{"formula": "Br4Cl4GaI", "sg": "C2", "xc": "rev-vdW-DF2", "formation energy from the elements [eV atom⁻¹]": -0.50}
{"formula": "BCN", "sg": "P3m1", "xc": "r2SCAN meta-GGA", "formation energy from the elements [eV atom⁻¹]": -0.70}
{"formula": "LiRa3Au", "sg": "P-6m2", "xc": "r2SCAN meta-GGA", "formation energy from the elements [eV atom⁻¹]": -0.30}
{"formula": "ordered LiSr0.5Ca0.5N", "sg": "P4mm", "xc": "r2SCAN meta-GGA", "formation energy from the elements [eV atom⁻¹]": -0.59}